First-principles data

MgHgZn3Te5 (Cm), neutral Zn vacancy (V_Zn) (site 2 of 3), 30-atom simulation cell, with respect to the elemental phases by PET-OMAD-S (machine-learned potential) -> formation energy E_f 2.28 eV
Zr2AuAg (P4mm), neutral C interstitial, 32-atom cell, from the pure elements by r²SCAN+SOC (remark: doubtful: it includes the strain energy of another functional's geometry) -> formation energy E_f 0.46 eV
Sc2NiGa (P4/mmm), neutral Ni-on-Ga antisite, 32-atom cell, from the pure elements by HSE06 hybrid DFT (remark: doubtful: it includes the strain energy of another functional's geometry) -> formation energy E_f 0.47 eV
MnAu4Al2 (I4/mmm), neutral Mn vacancy (V_Mn), 28-atom simulation cell, with respect to the elemental phases by DFT (PBEsol) -> formation energy E_f 0.85 eV
CoCuAl2 (Fm-3m), neutral Al antisite on the Co site (Al_Co), 32-atom simulation cell, with respect to the elemental phases by HSE06 hybrid DFT (remark: doubtful: it includes the strain energy of another functional's geometry) -> formation energy E_f 0.84 eV
K2ZnTe2 (C2/c), neutral Te-on-Zn antisite, 30-atom cell, from the pure elements by BLYP (remark: doubtful: it includes the strain energy of another functional's geometry) -> formation energy E_f 2.41 eV
Ta3V8Au (P3m1), neutral vanadium vacancy (Vac_V) (site 3 of 4), 36-atom simulation cell, with respect to the elemental phases by PET-OMAD-S (machine-learned potential) -> formation energy E_f 2.37 eV
Ga4AlN4P (Imm2), neutral P vacancy, 50-atom cell, from the pure elements by PET-OMAD-S (machine-learned potential) -> formation energy E_f -0.11 eV
Ga6PAs5 (P-4m2), neutral Ga vacancy (V_Ga) (site 1 of 3), 24-atom simulation cell, with respect to the elemental phases by WC (remark: doubtful: it includes the strain energy of another functional's geometry) -> formation energy E_f 3.13 eV
Ni8Cu3 (C2/m), neutral N at an interstitial site (N_i), 33-atom supercell, Ni-rich conditions by r2SCAN meta-GGA -> formation energy E_f 0.63 eV
InGa2AlSb4 (Amm2), neutral Al-on-Ga antisite, 32-atom cell, from the pure elements by DFT (PBEsol) -> formation energy E_f -0.02 eV
Sr2LaNbN4 (Pmn21), neutral N vacancy (V_N) (site 1 of 3), 32-atom simulation cell, with respect to the elemental phases by PET-OMat-S (machine-learned potential) -> formation energy E_f 3.15 eV
Ta7Ir (Pm-3), neutral O at an interstitial site (O_i), 32-atom supercell, Ir-rich conditions by optB86b-vdW (remark: doubtful: it includes the strain energy of another functional's geometry) -> formation energy E_f -2.45 eV
Ir7Zn (Fm-3m), neutral C at an interstitial site (C_i), 32-atom supercell, Ir-rich conditions by PET-OMAD-S (machine-learned potential) -> formation energy E_f 1.49 eV
Hf5Se7Te3 (Cm), neutral Te vacancy (V_Te) (site 1 of 3), 30-atom simulation cell, with respect to the elemental phases by HSE06+D3(BJ) (remark: doubtful: it includes the strain energy of another functional's geometry) -> formation energy E_f 3.84 eV
Sn4TeS7, neutral S vacancy (site 3 of 3) in a sheet, 36-atom cell, from the pure elements by PET-OMAD-S (machine-learned potential) -> formation energy E_f 1.57 eV
Ti2FeRh5B2 (P4/mbm), neutral B vacancy, 40-atom cell, from the pure elements by r²SCAN+rVV10 (remark: doubtful: it includes the strain energy of another functional's geometry) -> formation energy E_f 0.74 eV
TiSnSSe3, neutral Se vacancy (V_Se) (site 5 of 6) in a sheet, 36-atom simulation cell, with respect to the elemental phases by DFT (PBEsol) -> formation energy E_f 0.62 eV
MoBr3 (Pmmn), neutral Br vacancy (site 3 of 4), 32-atom cell, Br-rich by rVV10 -> formation energy E_f 3.13 eV
HfMoAs (P31m), neutral Mo vacancy (V_Mo), 27-atom simulation cell, with respect to the elemental phases by r2SCAN meta-GGA -> formation energy E_f 0.91 eV
elemental ruthenium (R-3m), neutral single vacancy (V_Ru) (site 2 of 2), 36-atom simulation cell, with respect to the elemental phases by SOGGA (remark: doubtful: it includes the strain energy of another functional's geometry) -> formation energy E_f 3.29 eV
CsRb2YI6 (R3), neutral Cs antisite on the Rb site (Cs_Rb) (site 2 of 2), 30-atom simulation cell, with respect to the elemental phases by DFT-LDA (remark: doubtful: it includes the strain energy of another functional's geometry) -> formation energy E_f -0.21 eV
Au5In6Sb4 (P1), neutral Au vacancy (site 5 of 5), 30-atom cell, from the pure elements by HSE06 hybrid DFT (remark: doubtful: it includes the strain energy of another functional's geometry) -> formation energy E_f 1.04 eV
MnGa2SbO8 (Cmmm), neutral Ga vacancy (V_Ga), 24-atom simulation cell, with respect to the elemental phases by r2SCAN meta-GGA -> formation energy E_f 10.42 eV